Crystal  Space group  Case  measured  Functional  Remark  Result
Sc4RuAg2Ga  R-3m  -  -  DFT-PBEsol  -  formation enthalpy -0.48 eV atom⁻¹
TiAg3  Pmmn  -  -  PET-MAD-S 1.6 (machine-learned potential)  -  bulk elastic modulus 116 GPa
rock-salt magnesium selenide  -  -  -  PET-OMat-S (machine-learned potential)  -  cell volume per atom 20.9 Å³ per atom
AgGa2S3Br  Cm  -  -  DFT-PBEsol  -  formation enthalpy -0.64 eV atom⁻¹
LaKF4  P4/mmm  -  -  HSE03  -  theoretical Eg 8.78 eV
CoAgCu4  C2/m  2 + 2 superlattice  -  DFT-r2SCAN  -  net spin moment 0.31 μ_B/atom
CrB-type titanium monoboride  -  -  TiB (Pnma): density = 4.5 g/cm³  DFT-r2SCAN  -  mass density 4.590 g/cm3; ⟨dNN⟩ 2.087 Å; lattice parameter along the a axis 3.284 Å; b 8.478 Å; length of lattice vector c 3.050 Å; average distance between Ti and its 7 nearest neighbours 2.385 Å
HfTiS4  P-3m1  2 + 2 superlattice  -  HSE06+D3(BJ)  -  theoretical Eg 0.56 eV
AIS  R3m  -  -  AM05  doubtful: it includes the strain energy of another functional's geometry  formation enthalpy -0.35 eV atom⁻¹
NiSnBi2  P3m1  -  -  WC  -  mean density of states in a window of roughly ±0.4 eV centred on EF 0.633 states/eV per atom
Pb2Bi2S5  -  sheet, two layers, turned 180°, S over S  -  rev-vdW-DF2  -  E_vac − E_CBM 5.44 eV
TaTiSi4  F222  1 + 1 superlattice  -  DFT-HSE06  -  theoretical Eg 0.00 eV
PtAlIn  P4/nmm  1 + 1 superlattice  -  DFT-r2SCAN  -  mass density 9.595 g/cm3; ⟨dNN⟩ 2.629 Å; lattice parameter along the a axis 4.316 Å; length of lattice vector c 6.260 Å; average distance between In and its 4 nearest neighbours 2.798 Å; average distance between Al and its 4 nearest neighbours 2.545 Å
ordered YSn0.5Ge0.5  Amm2  1 + 1 superlattice  -  DFT-r2SCAN  -  average distance between Ge and its 9 nearest neighbours 3.075 Å
Hf3GeN  Cmcm  -  -  MS0  -  mean density of states in a window of roughly ±0.4 eV centred on EF 0.394 states/eV per atom
Hf2TaWSi2  Pmn2_1  2 + 2 superlattice  -  PET-OMat-S (machine-learned potential)  -  bulk elastic modulus 182 GPa